Relaxed structures from a DFT study of these cases:
- N on O's site with added H near the interface of amorphous Al2O3 on ZnO(11-20)
- N on O's site near the interface of amorphous Al2O3 on ZnO(11-20)

They can include metastable forms and reference structures, such as a clean host or a free molecule. Learned potentials proposed many of the starting structures, and made any amorphous part.

A periodic cell (Al50NO138Zn64, charge +4, net moment 1 μB), relaxed in r2SCAN:
253
Lattice="11.2082 0 0 0 10.4233 0 0 0 24.4161" pbc="T T T"
Zn 7.529 2.563 0.355
O 3.921 7.156 0.509
O 9.592 1.795 0.581
Zn 3.803 5.161 0.61
O 7.555 10.07 0.611
Zn 9.535 10.232 0.6
Zn 1.971 7.903 0.749
Zn 1.861 2.619 0.801
O 7.636 4.486 0.775
O 1.854 4.616 0.759
O 9.458 7.28 0.847
Zn 7.63 7.949 0.822
O 1.986 9.801 0.806
Zn 3.728 0.072 0.919
O 3.772 2.078 0.856
Zn 9.348 5.272 0.967
O 6.686 2.052 2.235
Zn 6.62 5.181 2.242
Zn 4.806 7.782 2.229
Zn 6.69 0.098 2.313
Zn 10.325 2.53 2.269
O 4.733 4.638 2.276
O 6.669 7.16 2.331
O 4.853 9.769 2.324
O 10.358 9.783 2.341
Zn 1.013 10.393 2.333
O 1.003 1.955 2.378
Zn 4.846 2.669 2.408
O 10.409 4.516 2.401
O 1.106 7.18 2.417
Zn 10.471 7.825 2.431
Zn 1.035 5.231 2.465
O 9.442 1.95 3.935
Zn 7.588 2.605 3.873
O 7.567 4.581 3.899
Zn 3.858 5.212 3.937
O 3.891 7.184 3.886
Zn 7.602 7.773 3.942
O 7.591 9.755 3.896
Zn 3.867 10.389 3.911
O 3.87 1.948 3.958
Zn 1.994 2.558 3.962
O 2.015 4.535 4.002
Zn 9.445 5.161 4
O 9.466 7.139 3.989
Zn 2.03 7.823 4.002
O 1.997 9.792 3.974
Zn 9.447 10.4 3.95
O 6.68 1.934 5.537
Zn 10.396 2.556 5.534
Zn 6.663 5.18 5.521
Zn 4.812 7.775 5.511
O 4.816 9.752 5.524
Zn 1.015 10.388 5.543
Zn 6.676 10.382 5.491
O 1.053 1.936 5.588
Zn 4.812 2.574 5.553
O 4.801 4.549 5.552
O 10.405 4.53 5.6
Zn 1.06 5.165 5.593
O 1.069 7.141 5.599
O 6.675 7.153 5.582
Zn 10.411 7.768 5.578
O 10.367 9.747 5.59
Zn 3.782 10.389 7.027
Zn 7.637 2.562 7.118
O 7.619 4.527 7.134
O 3.877 7.135 7.149
O 3.875 1.934 7.191
O 9.487 1.914 7.195
Zn 1.999 2.567 7.168
O 2.005 4.535 7.218
Zn 9.491 5.144 7.213
Zn 3.864 5.16 7.156
O 9.485 7.125 7.215
Zn 7.625 7.737 7.175
Zn 2.009 7.754 7.191
O 1.949 9.732 7.17
O 7.602 9.723 7.162
Zn 9.465 10.37 7.205
Zn 6.512 0.01 8.542
Zn 6.688 5.109 8.732
Zn 4.825 7.737 8.728
O 4.713 9.727 8.656
O 1.1 1.912 8.832
O 6.704 1.909 8.797
Zn 10.434 2.541 8.774
Zn 4.838 2.591 8.757
O 4.81 4.546 8.808
O 10.428 4.507 8.847
Zn 1.084 5.149 8.827
O 6.698 7.103 8.842
Zn 10.444 7.727 8.785
Zn 1.043 10.362 8.757
O 1.104 7.133 8.859
O 10.368 9.715 8.879
Zn 3.739 0.065 10.121
O 7.653 4.482 10.327
O 9.525 1.808 10.432
O 3.982 1.944 10.445
Zn 7.665 2.491 10.395
Zn 2.086 2.604 10.365
Zn 3.903 5.114 10.44
O 3.963 7.13 10.411
O 9.543 7.104 10.434
Zn 2.088 7.74 10.414
N 6.77 9.458 10.44
O 2.011 9.715 10.375
O 2.026 4.568 10.463
Zn 9.54 5.069 10.502
Zn 7.665 7.468 10.465
Zn 9.911 10.352 10.618
O 5.741 9.534 11.193
O 1.248 1.804 12.006
Zn 10.573 2.424 11.98
Zn 6.805 5.014 12.033
Zn 4.923 7.441 12.031
O 6.794 1.868 12.141
Zn 4.868 2.521 12.143
O 10.561 4.376 12.075
O 4.901 4.55 12.126
Zn 10.516 7.616 12.076
Zn 1.169 5.174 12.202
O 1.282 7.22 12.226
O 10.615 9.604 12.24
Zn 1.312 10.244 12.158
O 6.785 7.033 12.259
Zn 6.643 0.013 12.761
O 8.085 4.173 13.131
O 8.131 9.283 13.116
O 2.905 9.433 13.129
O 9.292 6.534 13.189
O 2.496 4.216 13.288
O 9.364 1.538 13.427
O 3.637 1.672 13.428
Al 2.088 2.512 13.452
Al 7.849 2.515 13.503
O 3.811 6.793 13.454
Al 7.933 7.574 13.579
Al 2.374 7.805 13.554
Al 9.737 4.858 13.673
Al 3.999 5.032 13.696
Al 9.649 9.969 13.929
Al 3.774 0.113 14.225
O 0.649 2.892 14.362
O 0.259 5.553 14.363
O 5.52 10.175 14.357
O 11.202 0.296 14.614
O 9.988 8.37 14.824
O 6.85 2.037 14.857
Al 10.462 1.977 14.864
O 4.923 4.162 14.89
O 1.429 8.177 15.046
O 9.555 3.69 15.072
Al 11.207 7.096 15.157
O 7.551 7.391 15.313
Al 1.301 4.325 15.396
Al 6.824 0.341 15.466
O 8.573 10.398 15.507
O 2.656 0.278 15.644
O 2.796 5.531 15.651
Al 1.042 9.864 15.739
O 2.469 3.006 16.029
Al 6.194 3.265 15.986
Al 3.799 4.13 16.334
O 6.891 4.912 16.257
O 4.987 7.76 16.321
Al 9.013 7.835 16.282
Al 6.343 6.59 16.419
O 10.162 1.823 16.61
O 10.337 6.698 16.631
Al 9.935 3.577 16.822
O 4.72 2.649 16.949
O 0.316 4.395 16.895
Al 3.204 1.564 16.971
Al 3.469 6.743 16.983
O 6.319 0.113 17.094
Al 9.471 0.205 17.121
O 11.162 9.77 17.208
O 7.326 2.797 17.367
O 4.56 5.376 17.483
O 1.755 6.818 17.704
O 8.758 8.853 17.68
Al 5.027 9.119 17.703
O 3.918 0.058 17.88
Al 7.436 4.654 17.943
Al 0.187 5.928 18
O 7.237 6.657 17.986
O 9.198 4.485 18.178
Al 7.023 1.32 18.261
O 3.907 7.865 18.434
O 2.132 1.579 18.468
O 8.672 0.78 18.634
O 2.803 4.146 18.882
Al 7.628 8.148 18.891
Al 11.136 9.055 18.875
Al 1.327 3.061 19.122
Al 4.513 4.54 19.084
O 10.706 7.332 19.121
O 6.277 4.223 19.248
Al 2.374 7.643 19.158
O 6.168 9.143 19.166
Al 2.834 0.142 19.256
O 1.656 9.236 19.32
O 10.854 2.417 19.357
O 0.414 4.773 19.422
Al 9.988 3.986 19.766
O 6.287 1.522 19.939
Al 9.691 1.287 20.105
O 10.4 9.979 20.188
O 8.656 2.818 20.365
Al 6.97 3.178 20.54
O 2.174 6.645 20.502
O 8.177 7.759 20.509
Al 5.743 10.293 20.481
Al 9.821 6.996 20.642
Al 2.315 4.813 20.694
O 3.937 10.313 20.684
O 4.186 4.751 20.818
O 1.762 3.048 20.888
O 9.499 5.27 20.922
O 6.889 4.434 21.821
O 11.031 7.688 21.778
O 6.664 9.673 21.855
O 1.381 0.176 22.028
O 10.125 1.187 21.98
Al 10.882 9.931 21.962
Al 5.282 5.109 22.133
O 5.459 6.87 22.147
Al 7.105 7.81 22.124
Al 1.655 1.977 22.221
Al 1.592 7.099 22.156
O 1.813 5.278 22.382
Al 3.133 10.118 22.357
Al 8.641 4.989 22.49
O 2.91 8.278 22.56
O 3.303 1.584 22.74
O 8.482 6.814 22.811
O 8.732 3.297 23.072
Al 10.121 2.277 23.369
Al 4.567 7.928 23.411
O 0.662 2.768 23.512
O 4.645 4.18 23.526
O 10.161 9.258 23.465
O 10.265 5.237 23.619
Al 10.209 7.413 23.564
O 4.513 9.811 23.578
Al 6.354 10.165 23.617
O 6.129 1.573 23.658
Al 4.558 2.404 23.686
Al 0.822 5.056 23.778
O 6.387 8.258 23.825
O 0.818 6.966 23.925

A periodic cell (Al50NO138Zn64, charge +3), relaxed in r2SCAN:
253
Lattice="11.2082 0 0 0 10.4233 0 0 0 24.4161" pbc="T T T"
Zn 7.528 2.678 0.269
O 3.926 7.167 0.514
O 9.633 1.756 0.589
Zn 3.809 5.167 0.616
O 7.551 10.059 0.619
Zn 9.538 10.217 0.596
Zn 1.848 2.627 0.793
O 1.852 4.627 0.763
O 7.56 4.579 0.751
Zn 1.977 7.913 0.768
Zn 7.623 7.946 0.831
O 1.989 9.81 0.824
Zn 3.73 0.087 0.92
O 3.765 2.09 0.853
Zn 9.305 5.264 0.945
O 9.453 7.287 0.853
O 6.694 2.081 2.21
Zn 4.801 7.805 2.238
Zn 6.7 0.13 2.313
Zn 10.314 2.531 2.257
O 4.713 4.654 2.292
Zn 6.612 5.205 2.266
O 4.856 9.793 2.328
Zn 1.001 10.409 2.34
O 1.003 1.969 2.383
Zn 4.854 2.688 2.397
O 10.387 4.524 2.388
O 1.097 7.185 2.428
O 6.659 7.195 2.359
Zn 10.458 7.824 2.437
O 10.355 9.781 2.358
Zn 1.015 5.233 2.464
O 3.868 1.967 3.949
O 9.434 1.966 3.934
Zn 7.579 2.627 3.86
O 7.555 4.599 3.935
Zn 3.841 5.23 3.944
O 3.878 7.205 3.893
O 7.575 9.787 3.923
Zn 3.864 10.409 3.913
Zn 1.991 2.575 3.963
O 1.996 4.552 4.009
Zn 9.43 5.173 3.992
O 9.451 7.153 4.002
Zn 2.016 7.839 4.01
Zn 7.591 7.805 3.963
O 1.99 9.808 3.982
Zn 9.435 10.416 3.955
O 6.674 1.955 5.529
Zn 4.809 2.593 5.545
Zn 10.382 2.573 5.532
Zn 6.653 5.201 5.545
Zn 4.8 7.795 5.519
O 4.806 9.769 5.522
Zn 1.002 10.401 5.549
Zn 6.668 10.401 5.543
O 1.04 1.95 5.585
O 10.391 4.547 5.603
O 4.789 4.568 5.557
Zn 1.045 5.181 5.6
O 1.053 7.158 5.607
O 6.665 7.178 5.606
Zn 10.394 7.785 5.59
O 10.352 9.765 5.603
Zn 3.784 10.409 7.037
Zn 7.617 2.571 7.122
O 3.86 7.136 7.148
O 9.477 1.931 7.196
O 3.86 1.957 7.176
Zn 1.986 2.577 7.167
O 1.99 4.546 7.223
O 7.604 4.545 7.157
Zn 3.855 5.162 7.166
Zn 9.476 5.158 7.217
O 9.468 7.14 7.225
Zn 1.997 7.767 7.199
Zn 7.608 7.772 7.202
O 1.943 9.744 7.167
O 7.579 9.754 7.218
Zn 9.446 10.385 7.222
O 4.696 9.725 8.63
Zn 4.836 2.584 8.746
Zn 4.813 7.747 8.722
Zn 6.552 10.392 8.731
O 1.089 1.917 8.831
O 6.693 1.91 8.778
Zn 10.428 2.552 8.773
O 4.814 4.547 8.806
Zn 6.688 5.143 8.762
Zn 1.077 5.151 8.839
Zn 10.424 7.729 8.803
Zn 1.064 10.366 8.772
O 10.418 4.518 8.853
O 1.087 7.137 8.867
O 6.697 7.132 8.87
O 10.377 9.72 8.884
Zn 3.819 0.006 10.192
O 7.65 4.459 10.327
O 9.525 1.803 10.43
O 3.983 1.925 10.43
Zn 7.659 2.48 10.37
Zn 2.102 2.586 10.357
Zn 3.91 5.115 10.44
O 3.957 7.118 10.409
O 9.505 7.111 10.448
Zn 2.091 7.74 10.413
O 2.033 9.715 10.382
O 2.031 4.555 10.462
Zn 9.515 5.085 10.503
Zn 7.652 7.649 10.52
N 6.715 9.416 10.477
Zn 9.918 10.35 10.622
O 5.573 9.443 11.203
O 1.252 1.798 12.005
Zn 10.579 2.425 11.97
Zn 6.819 5.019 12.028
Zn 4.932 7.528 12.026
O 6.796 1.812 12.113
Zn 4.878 2.489 12.116
O 10.562 4.375 12.068
O 4.916 4.509 12.103
Zn 10.506 7.6 12.08
Zn 1.174 5.163 12.199
O 1.275 7.209 12.224
O 10.616 9.592 12.242
Zn 1.316 10.236 12.152
O 6.77 6.994 12.31
Zn 6.647 10.347 12.662
O 8.092 4.135 13.119
O 8.139 9.251 13.138
O 2.912 9.414 13.124
O 9.297 6.516 13.214
O 2.508 4.21 13.29
O 9.372 1.524 13.42
O 3.644 1.659 13.417
O 3.818 6.776 13.424
Al 2.098 2.505 13.45
Al 7.839 2.474 13.465
Al 2.381 7.783 13.546
Al 4.031 5.016 13.649
Al 7.922 7.54 13.594
Al 9.738 4.835 13.672
Al 9.657 9.952 13.932
Al 3.789 0.098 14.207
O 5.54 10.157 14.308
O 0.656 2.883 14.357
O 0.272 5.54 14.361
O 0.005 0.285 14.61
O 6.85 2.025 14.836
O 10.003 8.361 14.836
Al 10.466 1.969 14.856
O 4.935 4.17 14.878
O 1.441 8.162 15.042
O 9.571 3.684 15.078
Al 0.009 7.081 15.155
O 7.557 7.375 15.331
Al 6.834 0.324 15.432
Al 1.313 4.319 15.392
O 8.586 10.396 15.5
O 2.672 0.264 15.633
O 2.792 5.53 15.669
Al 1.054 9.851 15.733
O 2.487 2.998 16.008
Al 6.208 3.254 15.969
Al 3.811 4.132 16.318
O 6.9 4.899 16.256
O 4.99 7.754 16.315
Al 9.024 7.811 16.286
Al 6.339 6.573 16.43
O 10.18 1.81 16.605
O 10.351 6.679 16.631
Al 9.957 3.564 16.824
O 4.731 2.647 16.931
O 0.337 4.381 16.9
Al 3.217 1.56 16.958
Al 3.469 6.737 16.982
O 6.323 0.101 17.064
Al 9.484 0.192 17.112
O 11.175 9.756 17.204
O 7.338 2.781 17.351
O 4.576 5.377 17.476
O 1.758 6.819 17.712
O 8.768 8.837 17.675
Al 5.037 9.117 17.691
O 3.929 0.056 17.873
Al 7.449 4.63 17.938
Al 0.195 5.919 18.006
O 7.239 6.644 17.991
Al 7.035 1.304 18.246
O 9.212 4.478 18.168
O 3.916 7.865 18.429
O 2.145 1.579 18.455
O 8.682 0.76 18.62
O 2.813 4.145 18.874
Al 7.635 8.139 18.887
Al 11.141 9.042 18.876
Al 1.337 3.06 19.117
Al 4.523 4.538 19.08
O 10.706 7.32 19.124
Al 2.842 0.142 19.249
O 6.283 4.206 19.238
Al 2.386 7.644 19.16
O 6.179 9.144 19.153
O 10.868 2.409 19.349
O 1.664 9.236 19.316
O 0.421 4.766 19.426
Al 9.989 3.973 19.765
O 6.295 1.509 19.922
Al 9.697 1.281 20.099
O 10.406 9.97 20.183
O 8.658 2.803 20.321
Al 6.984 3.166 20.538
O 2.186 6.643 20.5
O 8.18 7.759 20.505
Al 5.752 10.289 20.475
Al 2.323 4.811 20.696
Al 9.818 6.982 20.654
O 3.945 10.314 20.675
O 4.194 4.751 20.812
O 1.776 3.042 20.883
O 9.496 5.255 20.92
O 6.886 4.414 21.817
O 11.043 7.676 21.773
O 6.665 9.67 21.854
O 1.387 0.169 22.025
O 10.138 1.18 21.973
Al 10.883 9.924 21.963
Al 5.29 5.103 22.131
O 5.462 6.864 22.146
Al 7.109 7.802 22.127
Al 1.648 1.974 22.22
Al 1.605 7.105 22.157
O 1.821 5.28 22.381
Al 3.142 10.121 22.352
Al 8.653 4.961 22.508
O 2.929 8.282 22.546
O 3.301 1.583 22.735
O 8.482 6.806 22.795
O 8.764 3.306 23.11
Al 10.109 2.271 23.373
Al 4.575 7.93 23.411
O 0.662 2.77 23.508
O 4.635 4.182 23.522
O 10.162 9.238 23.459
O 10.285 5.314 23.611
Al 10.215 7.381 23.567
O 4.517 9.816 23.582
Al 6.36 10.17 23.622
O 6.126 1.58 23.651
Al 4.554 2.406 23.683
Al 0.83 5.082 23.782
O 6.389 8.256 23.822
O 0.855 6.99 23.924

A periodic cell (Al50NO138Zn64, net moment 1 μB), relaxed in r2SCAN:
253
Lattice="11.2082 0 0 0 10.4233 0 0 0 24.4161" pbc="T T T"
Zn 7.515 2.717 0.26
O 3.932 7.177 0.515
O 9.675 1.747 0.592
Zn 3.82 5.177 0.618
O 7.553 10.069 0.596
Zn 9.546 10.215 0.598
O 7.535 4.629 0.702
O 3.774 2.098 0.847
Zn 1.855 2.636 0.796
O 1.858 4.635 0.756
O 9.461 7.296 0.845
Zn 1.98 7.928 0.776
Zn 7.625 7.95 0.821
O 1.984 9.829 0.81
Zn 3.73 0.091 0.935
Zn 9.294 5.264 0.942
O 6.718 2.099 2.189
Zn 6.723 0.143 2.311
Zn 10.336 2.536 2.262
O 4.72 4.665 2.285
Zn 6.628 5.225 2.258
Zn 4.816 7.823 2.257
O 4.868 9.813 2.333
O 1.03 1.981 2.392
Zn 4.876 2.699 2.397
O 10.398 4.534 2.371
O 1.115 7.195 2.435
O 6.673 7.223 2.359
Zn 10.47 7.83 2.438
O 10.369 9.786 2.353
Zn 1.02 10.416 2.358
Zn 1.026 5.243 2.471
O 3.897 1.979 3.942
O 9.466 1.975 3.934
Zn 7.606 2.635 3.857
O 7.575 4.609 3.916
O 3.901 7.219 3.904
O 7.599 9.805 3.912
Zn 2.019 2.582 3.986
O 2.015 4.563 4.004
Zn 3.863 5.242 3.955
Zn 9.45 5.179 4
O 9.478 7.161 4.002
Zn 2.036 7.849 4.032
Zn 7.614 7.82 3.974
O 2.015 9.819 3.987
Zn 3.893 10.418 3.954
Zn 9.466 10.421 3.975
O 6.707 1.96 5.505
O 4.815 4.575 5.548
O 4.834 9.775 5.548
O 1.083 1.956 5.601
Zn 4.843 2.595 5.559
Zn 10.419 2.571 5.553
O 10.424 4.549 5.588
Zn 1.077 5.184 5.625
Zn 6.686 5.203 5.551
O 1.092 7.164 5.623
O 6.697 7.181 5.599
Zn 4.831 7.801 5.551
Zn 10.426 7.786 5.608
O 10.405 9.767 5.59
Zn 1.063 10.402 5.601
Zn 6.701 10.404 5.566
Zn 7.656 2.546 7.13
O 7.644 4.524 7.131
O 3.905 1.94 7.159
O 9.522 1.913 7.187
Zn 2.037 2.564 7.214
O 2.031 4.541 7.221
Zn 3.893 5.175 7.182
Zn 9.508 5.152 7.23
O 9.502 7.134 7.221
O 3.904 7.151 7.17
Zn 2.035 7.774 7.243
Zn 7.634 7.769 7.229
O 2.015 9.75 7.197
O 7.622 9.752 7.19
Zn 3.881 10.385 7.151
Zn 9.498 10.356 7.249
O 4.831 9.729 8.731
O 6.735 1.912 8.755
Zn 4.878 2.547 8.756
Zn 10.478 2.504 8.8
O 4.837 4.523 8.787
O 10.46 4.482 8.82
Zn 6.716 5.117 8.752
Zn 10.457 7.734 8.83
Zn 4.868 7.757 8.782
Zn 1.094 10.363 8.828
O 1.153 1.919 8.857
Zn 1.11 5.124 8.863
O 1.123 7.108 8.869
O 6.721 7.085 8.85
O 10.446 9.713 8.863
Zn 6.706 10.345 8.855
Zn 7.739 2.452 10.347
O 7.676 4.437 10.307
Zn 3.89 10.357 10.328
O 9.614 1.828 10.439
O 3.988 1.915 10.382
Zn 3.915 5.117 10.41
O 9.558 7.012 10.419
O 3.952 7.096 10.404
N 7.712 9.644 10.358
O 2.043 9.693 10.396
Zn 2.118 2.527 10.473
O 2.045 4.517 10.481
Zn 9.55 5.028 10.487
Zn 2.085 7.728 10.458
Zn 7.689 7.702 10.469
Zn 9.55 10.242 10.577
O 4.924 9.704 11.872
O 6.807 1.788 12.031
Zn 10.658 2.351 12.005
Zn 4.904 2.47 12.039
Zn 6.825 5.05 11.974
Zn 4.883 7.707 12.027
O 1.33 1.769 12.139
O 10.543 4.326 12.078
O 4.919 4.487 12.051
Zn 10.468 7.588 12.059
Zn 1.213 10.22 12.142
Zn 1.169 5.077 12.216
O 6.725 7.021 12.246
O 1.23 7.135 12.232
O 10.553 9.57 12.216
Zn 6.79 10.186 12.153
O 8.028 4.105 13.114
O 9.236 6.485 13.201
O 8.102 9.222 13.163
O 2.688 9.389 13.204
O 9.324 1.511 13.412
O 3.755 1.591 13.367
Al 7.777 2.424 13.409
O 2.494 4.157 13.366
O 3.772 6.76 13.391
Al 4.171 10.306 13.469
Al 9.676 4.801 13.643
Al 4.035 5.002 13.556
Al 7.857 7.52 13.572
Al 2.306 7.735 13.575
Al 2.199 2.392 13.737
Al 9.62 9.921 13.896
O 5.625 9.991 14.343
O 0.587 2.862 14.355
O 0.222 5.526 14.352
O 11.119 0.251 14.614
Al 10.409 1.936 14.845
O 6.809 2.002 14.811
O 4.93 4.218 14.842
O 9.946 8.324 14.834
O 9.529 3.694 15.082
Al 11.153 7.055 15.147
O 1.375 8.103 15.086
Al 1.282 4.33 15.312
O 7.515 7.319 15.324
Al 6.812 0.272 15.369
O 8.567 10.376 15.503
O 2.456 0.342 15.731
O 2.73 5.54 15.715
Al 1.008 9.843 15.715
O 2.526 2.976 15.771
Al 6.173 3.223 15.938
Al 3.79 4.151 16.245
O 6.875 4.859 16.251
O 4.966 7.722 16.317
Al 8.973 7.79 16.268
Al 6.294 6.526 16.424
O 10.142 1.809 16.61
O 10.302 6.644 16.638
Al 9.966 3.565 16.792
Al 3.174 1.506 16.858
O 4.667 2.684 16.921
O 0.363 4.352 16.892
O 6.326 0.076 17.041
Al 3.43 6.743 16.974
Al 9.455 0.176 17.085
O 11.1 9.726 17.211
O 7.285 2.748 17.349
O 4.553 5.379 17.459
Al 5.022 9.128 17.624
O 1.724 6.825 17.736
O 8.704 8.794 17.67
O 3.948 0.078 17.872
Al 7.425 4.579 17.916
Al 0.178 5.912 17.989
O 7.193 6.588 17.999
Al 7.016 1.261 18.218
O 9.193 4.438 18.154
O 2.148 1.615 18.429
O 3.879 7.893 18.408
O 8.668 0.734 18.616
O 2.774 4.171 18.869
Al 7.586 8.093 18.869
Al 11.107 9.038 18.867
Al 4.5 4.508 19.034
Al 1.318 3.064 19.1
O 10.679 7.316 19.129
O 6.144 9.116 19.136
Al 2.829 0.161 19.203
O 6.257 4.18 19.23
Al 2.362 7.667 19.153
O 1.635 9.26 19.313
O 10.859 2.396 19.368
O 0.386 4.763 19.42
Al 9.963 3.958 19.753
O 6.279 1.483 19.909
Al 9.675 1.268 20.084
O 10.383 9.957 20.197
O 8.636 2.784 20.312
Al 5.72 10.266 20.442
Al 6.961 3.141 20.517
O 2.179 6.659 20.497
O 8.146 7.738 20.497
Al 9.792 6.967 20.648
Al 2.313 4.82 20.671
O 3.915 10.317 20.663
O 4.184 4.746 20.782
O 1.766 3.049 20.873
O 9.465 5.238 20.914
O 6.866 4.388 21.806
O 11.025 7.639 21.775
O 6.636 9.663 21.834
O 1.375 0.176 22.035
O 10.13 1.186 21.976
Al 10.871 9.941 21.964
Al 5.274 5.092 22.106
O 5.448 6.854 22.144
Al 7.095 7.795 22.115
Al 1.641 1.984 22.211
Al 1.596 7.105 22.152
Al 3.132 10.125 22.343
O 1.818 5.281 22.368
Al 8.634 4.949 22.512
O 2.924 8.286 22.54
O 3.294 1.589 22.726
O 8.467 6.799 22.788
O 8.77 3.307 23.118
Al 10.109 2.277 23.376
Al 4.57 7.934 23.409
O 10.158 9.231 23.447
O 0.665 2.784 23.502
O 4.615 4.184 23.504
O 6.118 1.585 23.629
O 10.289 5.329 23.602
Al 10.216 7.37 23.559
O 4.509 9.822 23.577
Al 6.354 10.175 23.607
Al 4.548 2.408 23.674
Al 0.832 5.087 23.777
O 6.383 8.26 23.808
O 0.867 6.996 23.922
